Calculations on the (010) surface of La6GeTe3S2 (space group C2/m) (12.9 Å film) with DFT (r2SCAN) yield a surface energy γ of 0.8 J/m2.
Calculations on Ti2V4W3 (space group P-3m1) with DFT (r2SCAN) yield an electronic density of states near the Fermi level (within about 0.2 eV) of 1.418 states/eV per atom.
Calculations on a scheelite-type calcium molybdate(001) slab (11.3 Å film) with r2SCAN+rVV10 (remark: doubtful: it includes the strain energy of another functional's geometry) yield a surface energy γ of 0.7 J/m2.
With HSEsol, we obtain for a Ge-on-Al substitution (Ge_Al) in MoAl (space group Fd-3m) (1 in 16) (remark: doubtful: the average over energy may be far from the value at the Fermi level itself, and can even change the other way) an electronic density of states near the Fermi level (within about 0.4 eV) of 0.241 states/eV per atom.